Calculated properties

Formula & Space group & System & Functional & Remark & Result \\
\hline
Nb3TaTiMo2 & R-3m & 2 + 2 superlattice & PBEsol & - & near-Fermi-level density of states (DOS, window half-width ≈ 0.4 eV) 1.065 states/eV per atom \\
Fe6AlGa & Pmmn & 2 + 2 superlattice & HSE06 & doubtful: the cells may be in different spin or electronic states, so their differences needn't come from the stated change & near-Fermi-level density of states (DOS, window half-width ≈ 0.4 eV) 0.414 states/eV per atom; spin polarisation near the Fermi level -44.92 %; highest spin magnetic moment among all atomic sites 2.983 Bohr magnetons \\
MgIrRuCoC & Pmmm & 1 + 1 superlattice & r2SCAN & - & near-Fermi-level density of states (DOS, window half-width ≈ 0.4 eV) 0.652 states/eV per atom \\
Ti2ON & P4/mmm & - & PBEsol & - & near-Fermi-level density of states (DOS, window half-width ≈ 0.4 eV) 0.531 states/eV per atom \\
Hf2Zr2MnFe3 & P4mm & 2 + 2 superlattice & BLYP & doubtful: the average over energy may be far from the value at the Fermi level itself, and can even change the other way & near-Fermi-level density of states (DOS, window half-width ≈ 0.4 eV) 0.668 states/eV per atom \\
Zr2PdPtCu2In2 & Pmmm & 2 + 2 superlattice & AM05 & - & near-Fermi-level density of states (DOS, window half-width ≈ 0.4 eV) 0.437 states/eV per atom \\
delta-tungsten carbide & - & - & LDA & - & near-Fermi-level density of states (DOS, window half-width ≈ 0.4 eV) 0.142 states/eV per atom \\
NiZnGa & P42/mmc & - & PBEsol & - & near-Fermi-level density of states (DOS, window half-width ≈ 0.4 eV) 0.377 states/eV per atom \\
Zr2WSiGe & Pmc21 & 2 + 2 superlattice & TPSS & - & near-Fermi-level density of states (DOS, window half-width ≈ 0.4 eV) 0.356 states/eV per atom \\
Pt10InPb & Pmmm & - & HSE06 & - & near-Fermi-level density of states (DOS, window half-width ≈ 0.4 eV) 0.632 states/eV per atom \\
SrCuSi2 & Cmcm & - & SCAN+rVV10 & - & near-Fermi-level density of states (DOS, window half-width ≈ 0.4 eV) 0.318 states/eV per atom \\
CuAuS2F2 & P2/m & 1 + 1 superlattice & r²SCAN+D3(BJ)-ATM & - & near-Fermi-level density of states (DOS, window half-width ≈ 0.4 eV) 0.504 states/eV per atom \\